tetragonal HfN4TiZr2 (I-4m2), neutral vacancy on the N sublattice (V_N) (next to 1 Hf, 2 Ti and 3 Zr), 32-atom cell, μ_i = μ_i(pure element)
functional: r2SCAN
defect formation energy: 3.4 eV

monoclinic Ag5BiTe6 (C2/m), neutral Te on the Ag site (Te_Ag) (site 1 of 3), 36-atom cell, μ_i = μ_i(pure element)
functional: PET-OMat-S (machine-learned potential)
defect formation energy: 0.3 eV

rhombohedral AlBa2Mg3 (R-3m), neutral interstitial Mg (Mg_i), 24-atom cell, μ_i = μ_i(pure element)
functional: r2SCAN
defect formation energy: 0.5 eV

hexagonal BCdLiO3 (P-6), neutral Li on the Cd site (Li_Cd), 36-atom cell, μ_i = μ_i(pure element)
functional: PBEsol+D3
remark: doubtful: it includes the strain energy of another functional's geometry
defect formation energy: 0.0 eV